Simulation summary

Crystal  Case  Method  Remark  Ionization potential [eV]
WSeTe  nanosheet, +0.75% uniaxial strain along a shortest lattice vector  DFT (LDA)  doubtful  5.57
ordered WS0.5Se1.5  nanosheet  DFT (LDA)  doubtful  5.33